With r2SCAN+rVV10, we obtain for TaCl5 adsorbed on α-quartz SiO2(0001) with 9.7 geminal silanols per nm² (coverage 0.70 per nm², intact) a shortest bond from adsorbate Ta to surface O of 2.28 Å, a shortest hydrogen bond (O-H···Cl, from the surface's H to the acceptor) of 2.17 Å and a largest change in Ta-Cl bond length on adsorption of 0.076 Å.
With r2SCAN+rVV10, we obtain for TaF5/hydroxylated α-Al2O3(0001), bridging OH density 15.3 nm⁻² (intact molecule, surface coverage 0.73 nm^-2) (remark: a bond of the surface opens) a shortest bond from adsorbate Ta to surface O of 2.10 Å, a shortest hydrogen bond (O-H···F, from the surface's H to the acceptor) of 1.88 Å and a largest change in Ta-F bond length on adsorption of 0.054 Å.